Computed values

the second transition state in the aqueous cleavage of the Si-Ge bond of Si(GeH3)(OH)2-GeH3 (a cluster model of SiGe) by HF, 4 further explicit waters, etchant at 1 mol/L, associative path; at this point: Si-Ge breaks
functional: B3LYP-D4/C-PCM
Si(central)–Ge(leaving) bond length: 3.089 Å
magnitude of the imaginary vibrational frequency: 81 cm⁻¹

first transition state (TS1) for OH⁻ attack on Si(GeH<sub>3</sub>)(OH)<sub>2</sub>-GeH<sub>3</sub> (a cluster representing SiGe) leading to Si–Ge bond rupture in water, 1 further explicit water, etchant at 1 mol/L, associative path; at this point: Si-O forms and 2 H transfers
functional: B3LYP-D4/C-PCM
Si(central)–Ge(leaving) bond length: 2.392 Å
magnitude of the imaginary vibrational frequency: 103 cm⁻¹
length of the forming Si–O bond: 2.563 Å
forming bond–leaving group bond angle: 78 deg

first intermediate for Si-Ge bond breaking with aqueous OH⁻ as the etching species (SiGe represented by the Si(OH)F<sub>2</sub>-GeH<sub>3</sub> cluster), 3 further explicit waters, etchant at 1 mol/L, associative path; at this point: adduct
functional: B3LYP-D4/C-PCM
Si(central)–Ge(leaving) bond length: 2.396 Å